Simulation summary

Q: What does r²SCAN give for an O atom (bonded to 3 In; to 4 In without the defect; 3.60 Å from the defect) at an O vacancy holding one H (charge -1; as H on metal; the missing O was bonded to 2 In and 1 Zn; nearest metals In at 1.6 Å, In at 1.8 Å, Zn at 2.2 Å, Zn at 2.6 Å and In at 3.4 Å) in amorphous InGaZnO4 of low density (5.24 g/cm³) (remark: not checked against measurements; a learned potential made the glass; metals trap two of the electrons, and in HSE06 such forms are almost never as stable as charge +1; without the cell's charged background, about 0.2 eV higher per unit of positive charge; with the core hole its sign may differ)?
A: The initial-state contribution to the O 1s binding energy shift from the average over O atoms in the defect-free film is -0.61 eV and the change in the atom's initial-state O 1s binding energy on introducing the defect is -0.34 eV.